DD-RSH-CAM with spin-orbit coupling gives Y$_{2}$HfO$_{5}$ (Cmcm) a theoretical energy band gap of 7.36 eV. r2SCAN predicts that Sr$_{2}$TaO$_{3}$N (Immm) has a theoretical energy band gap of 1.07 eV. HSE06 predicts that InSe (I4/mmm) has a theoretical energy band gap of 0.13 eV. Measurements on InSe (rhombohedral, R3m) find a band gap of 1.32 eV (indirect). PBE0 gives Ag$_{2}$CuPO$_{4}$ (P1) a theoretical energy band gap of 2.44 eV.